## tetragonal C2 Cr2 Mo1 Zr1 (space group P4mm)
HSE results
DOS within ~0.4 eV of E$_F$: 0.446 states/eV per atom

## monoclinic N2 Se1 Ti2 (space group C2/m)
r²SCAN results
DOS within ~0.4 eV of E$_F$: 0.134 states/eV per atom

## hexagonal In1 O1 Y3 (space group P6$_3$/mmc), lanthanum dopant on an yttrium site (La$_\text{Y}$), 8.33% La doping
HSE results
DOS within ~0.4 eV of E$_F$: 0.718 states/eV per atom

## FeAlSi (space group I4mm)
mTASK results
DOS within ~0.4 eV of E$_F$: 0.139 states/eV per atom
spin polarization near the Fermi level: 90.43 %
largest on-site spin moment: 1.405 Bohr magnetons

## tetragonal Hf4 N5 Nb1 (space group I4/m), neutral vacancy on the nitrogen sublattice (V$_\text{N}$) (next to 5 Hf and 1 Nb), 30-atom supercell
HSE results
DOS within ~0.4 eV of E$_F$: 0.239 states/eV per atom

## Au2Ag (space group Fddd), Mg substituting for Ag, 1 in 8
OFR2 results
DOS within ~0.4 eV of E$_F$: 0.297 states/eV per atom

## rhombohedral Sn2 Te3 (space group R$\bar{3}$m), neutral vacancy on the tellurium sublattice (V$_\text{Te}$) (3-fold site), 35-atom supercell
HSE results
DOS within ~0.4 eV of E$_F$: 0.408 states/eV per atom

## FrGaP (space group Immm), neutral Fr vacancy, 30-atom cell
r²SCAN results
DOS within ~0.4 eV of E$_F$: 0.209 states/eV per atom

## B2 iron monoaluminide, copper dopant on an aluminum site (Cu$_\text{Al}$), 1 out of 16
GGA-PBEsol results
DOS within ~0.4 eV of E$_F$: 1.155 states/eV per atom
spin polarization near the Fermi level: -47.31 %
largest on-site spin moment: 1.156 Bohr magnetons

## triclinic C2 Hf3 N5 Nb4 (space group P1)
GAM results
DOS within ~0.4 eV of E$_F$: 0.343 states/eV per atom

## trigonal Hf2 N4 Ti3 (space group P$\bar{3}$m1), oxygen dopant on a nitrogen site (O$_\text{N}$) (site 2 of 2), 1 out of 16
r²SCAN results
DOS within ~0.4 eV of E$_F$: 0.417 states/eV per atom

## CoNiAs (space group F-43m), Mn substituting for Co, 1 in 8
HSE12 results
DOS within ~0.4 eV of E$_F$: 0.169 states/eV per atom

## hexagonal Ge1 Hf2 N1 (space group P6$_3$/mmc), oxygen dopant on a nitrogen site (O$_\text{N}$), 1 out of 8
r²SCAN results
DOS within ~0.4 eV of E$_F$: 0.391 states/eV per atom

## TiRuO4 (space group P21/c)
GGA-PBEsol results
DOS within ~0.4 eV of E$_F$: 0.538 states/eV per atom

## tetragonal Al4 Ir3 Pt1 (space group P4/mmm)
SCAN results
DOS within ~0.4 eV of E$_F$: 0.183 states/eV per atom

## tetragonal Al3 Cu2 Pt3 (space group P4mm), neutral platinum-on-aluminum antisite (Pt$_\text{Al}$) (next to 6 Al, 4 Cu and 2 Pt), 32-atom supercell
r²SCAN+SOC results
DOS within ~0.4 eV of E$_F$: 0.352 states/eV per atom

## hexagonal Au1 Mg3 (space group P6$_3$cm)
GGA-PBEsol results
DOS within ~0.4 eV of E$_F$: 0.314 states/eV per atom

## BaCoSi2 (space group Pmmn), Sr substituting for Ba, 1 in 8
GGA-PBEsol results
DOS within ~0.4 eV of E$_F$: 0.541 states/eV per atom

## CaYIn6 (space group P4/mmm), Hf substituting for Y, 1 in 4
vdW-DF-cx results
DOS within ~0.4 eV of E$_F$: 0.465 states/eV per atom

## BaSr2InGaSn2 (space group Imm2)
r²SCAN results
DOS within ~0.4 eV of E$_F$: 0.322 states/eV per atom
enthalpy of mixing ΔH$_{mix}$ from the Imm2 end members Ba$_3$InGaSn$_2$ and Sr$_3$InGaSn$_2$: 15.18 meV/atom

## orthorhombic N1 Zn1 Zr3 (space group Cmcm), neutral vacancy on the zirconium sublattice (V$_\text{Zr}$) (14-fold site), 30-atom supercell
HSE results
DOS within ~0.4 eV of E$_F$: 0.518 states/eV per atom

## trigonal Hf3 N6 Nb1 Ta2 (space group P3m1), oxygen dopant on a nitrogen site (O$_\text{N}$) (site 4 of 6), 1 out of 24
HSEsol results
DOS within ~0.4 eV of E$_F$: 0.229 states/eV per atom

## orthorhombic Mg5 Sr1 Zn2 (space group Immm), neutral vacancy on the magnesium sublattice (V$_\text{Mg}$) (10-fold site), 24-atom supercell
GGA-PBEsol results
DOS within ~0.4 eV of E$_F$: 0.502 states/eV per atom

## rhombohedral La3 Ni14 Y1 (space group R3m)
r²SCAN results
DOS within ~0.4 eV of E$_F$: 0.820 states/eV per atom
spin polarization near the Fermi level: -33.95 %
largest on-site spin moment: 0.447 Bohr magnetons
enthalpy of mixing ΔH$_{mix}$ from the R$\bar{3}$m end members Y$_2$Ni$_7$ and La$_2$Ni$_7$: 6.760 meV/atom

## orthorhombic Co1 Sn1 Y1 (space group Pnma), aluminum dopant on a cobalt site (Al$_\text{Co}$), 1 out of 8
optPBE-vdW results
DOS within ~0.4 eV of E$_F$: 0.854 states/eV per atom

## rhombohedral Hf1 N8 Ti5 Zr2 (space group R3m)
r²SCAN+D3(BJ)-ATM results
DOS within ~0.4 eV of E$_F$: 0.392 states/eV per atom

## orthorhombic Mo1 Re1 Se8 Ta1 W1 (space group Pmm2)
rVV10 results
remark: doubtful: the cells may be in different spin or electronic states, so their differences needn't come from the stated change
DOS within ~0.4 eV of E$_F$: 0.467 states/eV per atom
Hill shear modulus: 29.88 GPa
Hill-averaged Young's modulus: 74.49 GPa

## tetragonal Se4 Ta1 (space group P4/mcc)
PBEsol+SOC results
DOS within ~0.4 eV of E$_F$: 0.274 states/eV per atom

## trigonal tantalum disilicide (space group P3$_2$12), ruthenium dopant on a silicon site (Ru$_\text{Si}$), 1 out of 18
GGA-PBEsol results
DOS within ~0.4 eV of E$_F$: 0.381 states/eV per atom

## TaNb2WSe8 (space group Pmm2), neutral Se vacancy (next to 1 Nb and 2 Ta), 24-atom cell
rVV10 results
DOS within ~0.4 eV of E$_F$: 0.478 states/eV per atom

## rhombohedral Al3 Ca2 Pt1 (space group R$\bar{3}$m), magnesium dopant on a calcium site (Mg$_\text{Ca}$), 12.5% Mg doping
rev-vdW-DF2 results
DOS within ~0.4 eV of E$_F$: 0.455 states/eV per atom

## orthorhombic P2 Rh3 (space group C222)
r²SCAN results
DOS within ~0.4 eV of E$_F$: 0.504 states/eV per atom